PBEsol run on CoNi3Au2Cu2N2 (space group Fmmm) finished: total magnetic moment per atom = 0.1 μ_B/atom
WC run on rhombohedral europium oxide fluoride finished: total magnetic moment per atom = 2.0 μ_B/atom
PBEsol run on Cu2RhTi3 (space group P4/mmm) finished: total magnetic moment per atom = 0.2 μ_B/atom
PBEsol run on Fe2Co3Ni2, slab cut parallel to the (100) plane, around 8 Å in thickness, indices relative to the ordered structure's axes, outermost Fe exchanged for Cu finished: total magnetic moment per atom = 1.3 μ_B/atom
HSE06 run on Fe4Ge, slab cut parallel to the (110) plane, thickness t ≈ 9 Å finished: total magnetic moment per atom = 2.3 μ_B/atom
HSE12s run on LaNiO6I (space group P312) finished: total magnetic moment per atom = 0.2 μ_B/atom
LDA run on L12 CrPt3 finished: total magnetic moment per atom = 0.6 μ_B/atom [experiment: saturation moment per atom = 0.545 μB (Cu3Au type, 0 K, ordered state)]
PBEsol run on Ca5Ir3S9O3 (space group P-62m) finished: total magnetic moment per atom = 0.0 μ_B/atom
r2SCAN run on V2MnPd8, (100) film, about 13 Å thick (on the ordered crystal's own axes), with Au for the outermost Pd finished: total magnetic moment per atom = 0.8 μ_B/atom
HSE12s run on FeCoPt4Ni2 (space group I4/mmm) (remark: doubtful: the cells may be in different spin or electronic states, so their differences needn't come from the stated change) finished: total magnetic moment per atom = 1.1 μ_B/atom
HSE06 run on Cu2CoBr4 (space group I-42m), (101) surface, 9.9 Å film finished: total magnetic moment per atom = 0.4 μ_B/atom
HSE06 run on (100)-oriented Fe4CoPt3 surface (space group I4/mmm), 7.5 Å thin film (remark: doubtful: the cells may be in different spin or electronic states, so their differences needn't come from the stated change) finished: total magnetic moment per atom = 2.0 μ_B/atom
r2SCAN run on Ir5Co4 (space group I4/mmm) (remark: not the ground state) finished: total magnetic moment per atom = 1.0 μ_B/atom
PBEsol run on AgNiO2 (silver nickel oxide) (space group C2/m), (100) facet, 5.2 Å thin film finished: total magnetic moment per atom = 0.2 μ_B/atom
r2SCAN run on Mn3Pt (space group Pm-3m), (311) surface, 5.4 Å film finished: total magnetic moment per atom = 3.3 μ_B/atom
LDA run on La3RhO7 (space group Cmcm) finished: total magnetic moment per atom = 0.2 μ_B/atom